Calculated properties

## amorphous HfO2 with 6.7 OH per nm², HfCl4 adsorbed on a full inhibitor layer of HCOOH (bound by HCOOH + OH* → CHO2* + H2O; 6.7 per nm²), 1.19 nm² cell, gas at 10 Pa
transition-state theory on HSE06-D3(BJ)//r²SCAN+rVV10 results
remark: not checked against measurements; one patch of a glass that a learned potential made; with estimated vibrations
log10 of the fractional coverage of physisorbed or chemisorbed intact molecules in equilibrium with the gas at 250 °C, not counting reactions: -2.7

## bare TiN(100), tricarbonyl(trimethylenemethane)ruthenium adsorbed on a full inhibitor layer of methanesulfonic acid (bound by MeSO3H → CH3SO3* + ½ H2; 5.6 per nm²), 1.78 nm² cell, gas at 10 Pa
transition-state theory on optB88-vdW//r²SCAN+rVV10 results
remark: not checked against measurements; its electronic state is in doubt; with estimated vibrations
log10 of the fractional coverage of physisorbed or chemisorbed intact molecules in equilibrium with the gas at 250 °C, not counting reactions: -9.5

## bare Cu(111), (1-ethyl-1,4-cyclohexadiene)(ethylbenzene)ruthenium adsorbed on a full inhibitor layer of butanethiol (bound by BuSH → C4H9S* + ½ H2; 6.1 per nm²), less one molecule per cell,, 1.48 nm² cell, gas at 10 Pa
transition-state theory on optB88-vdW//r²SCAN+rVV10 results
remark: not checked against measurements; with estimated vibrations
log10 of the fractional coverage of physisorbed or chemisorbed intact molecules in equilibrium with the gas at 250 °C, not counting reactions: -7.2

## bare amorphous Al2O3 substrate, bis(cyclopentadienyl)ruthenium adsorbed, 10 Pa gas pressure, 1.11 nm² cell
transition-state theory on rev-vdW-DF2//r²SCAN+rVV10 results
remark: this method missed its lab check on desorption; includes a rearrangement of the surface; one patch of a glass that a learned potential made
log10 of the fractional coverage of physisorbed or chemisorbed intact molecules in equilibrium with the gas at 250 °C, not counting reactions: -3.0

## bare W(110), methoxo(methyl)bis(methylcyclopentadienyl)hafnium adsorbed on a full inhibitor layer of butanethiol (bound by BuSH → C4H9S* + ½ H2; 6.1 per nm²), less one molecule per cell,, 1.48 nm² cell, gas at 10 Pa
transition-state theory on rev-vdW-DF2//r²SCAN+rVV10 results
remark: not checked against measurements; the reference layer relaxed to a lower form; with estimated vibrations
log10 of the fractional coverage of physisorbed or chemisorbed intact molecules in equilibrium with the gas at 250 °C, not counting reactions: -9.7

## β-Si3N4(0001) with 6.0 OH and 6.0 NH per nm², carrying the product of O-H* + Ru(PhEt)(Et-chd) → O-Ru(PhEt)(Et-chd·H)*, H2 adsorbed, 10 Pa gas pressure, 1.50 nm² cell
transition-state theory on optB88-vdW//r²SCAN+rVV10 results
remark: not checked against measurements; the slab has a lower form
log10 of the fractional coverage of physisorbed or chemisorbed intact molecules in equilibrium with the gas at 250 °C, not counting reactions: -7.2

## α-cristobalite SiO2(101) with 4.9 single silanols per nm², bis(ethylbenzene)molybdenum adsorbed, 1.63 nm² cell, gas at 10 Pa
transition-state theory on r²SCAN+rVV10 results
remark: not checked against measurements
log10 of the fractional coverage of physisorbed or chemisorbed intact molecules in equilibrium with the gas at 250 °C, not counting reactions: -5.3

## a-WO3 with 4.1 OH/nm² (W native oxide model), (2,4-dimethylpentadienyl)(ethylcyclopentadienyl)ruthenium adsorbed, 10 Pa gas pressure, 1.46 nm² cell
transition-state theory on HSE06-D3(BJ)//r²SCAN+rVV10 results
remark: not checked against measurements; one patch of a glass that a learned potential made
log10 of the fractional coverage of physisorbed or chemisorbed intact molecules in equilibrium with the gas at 250 °C, not counting reactions: -4.1